Simulation summary

crystal	symmetry	theory	result
Bi2FeSc3Zr3	P-62m	r2SCAN	volume 22.4 Å³/atom
Cd2F9K3Zn	P-3m1	r2SCAN	E_f -2.73 eV per atom
Ba2CuPt3Sb4	P-4m2	r2SCAN	bare intraband plasma frequency ħω_p 3.92 eV; lowest principal unscreened plasma frequency 2.51 eV; position of the lowest plasmon resonance 12.42 eV; solar absorptivity of the opaque material 46 %; visible light transmittance of a 10 nm film 40 %; spectral width of the hyperbolic regime 0.00 eV
LaNbO6Sr2	P21/c	r2SCAN	energy above hull (E_hull) 16 meV per atom; atomization energy per atom 6.39 eV per atom; ρ 5.55 g/cc
CaNa2O8S2	C2/c	r2SCAN	absolute value of the nuclear quadrupole coupling constant of calcium 2.17 MHz; highest Ca NQR frequency 0.453 MHz; sulfur electric field gradient (V_zz) 0.23 ×10²¹ V/m²; sulfur electric field gradient (EFG) asymmetry parameter 0.84; absolute value of the nuclear quadrupole coupling constant of sulfur 0.383 MHz; highest S NQR frequency 0.213 MHz
MoNb2Ti3	P21/m	r2SCAN	volume 17.0 Å³/atom
CN2O2Pr2	P-3m1	r2SCAN	average Bader charge of Pr 2.20 e; average Bader charge of C 1.73 e; average Bader charge of O -1.41 e; average Bader charge of N -1.65 e
Rb2CaPbF6	Fm-3m	r2SCAN shifted to the HSE06 gap with spin–orbit coupling	static index of refraction (electronic only) 1.54; high-frequency dielectric constant 2.37; real refractive index (589 nm) 1.56; V_d 42; energy at which direct absorption first reaches 1 per micrometre 5.73 eV; computed absorption edge offset above E_g 0.00 eV